* NbZr3Y3N8 (space group No. 166): r²SCAN Fermi-level density of states 0.17 per eV per atom
* C12H15NO5 (space group No. 4): r2SCAN+rVV10 electron effective mass 11.00 mₑ